First-principles data

Cu<sub>2</sub>GaO<sub>4</sub>Sc (space group P-3m1) by GW (G₀W₀@r²SCAN) -> quasiparticle weight at valence top 0.69, quasiparticle weight at conduction bottom 0.77
V12FeCo3 (space group Pmmm) by DFT-r2SCAN -> volume 12 Å³/atom
Ga<sub>4</sub>MgY<sub>2</sub>Zn<sub>3</sub> (space group P-4m2) by DFT-r2SCAN -> colour CIELAB (L*) 81, colour CIELAB (a*) 1, colour CIELAB (b*) 3, colour CIELAB (C*) 3
Al<sub>2</sub>Ge<sub>3</sub>La<sub>2</sub> (space group C2/m) by DFT-r2SCAN -> volume 24 Å³/atom
FeSc<sub>4</sub>Te (space group C2/c) by DFT-r2SCAN -> log moment slope with log volume 0.15, hydrostatic bulk modulus 59.4 GPa
Bi<sub>5</sub>NbO<sub>15</sub>TiW (space group C2) by DFT-r2SCAN -> mean Bader basin volume (Bi) 18.2 Å³, mean Bader basin volume (Ti) 7.2 Å³, mean Bader basin volume (Nb) 9.2 Å³, mean Bader basin volume (W) 8.9 Å³, mean Bader basin volume (O) 13.1 Å³
Na<sub>2</sub>NpO<sub>6</sub>Y (space group P2<sub>1</sub>/c) by DFT-HSE06 -> calculated band gap 3.1 eV
P<sub>2</sub>S<sub>6</sub>TlY (space group P2<sub>1</sub>) by DFT-r2SCAN -> bulk over shear modulus 1.90, longitudinal sound speed 3.31 km/s, transverse sound speed 1.84 km/s, mean sound speed 2.05 km/s, Debye temperature 212 K, minimum lattice thermal conductivity 0.47 W/(m K)